First-principles data

When Li3RaP2 (space group C2/m) is calculated with r2SCAN shifted to the HSE06 gap, the nb(589 nm) is 3.07, the refractive index at 589 nm normal to the bc plane is 3.05 and the index of refraction along c at a wavelength of 589 nm is 3.15.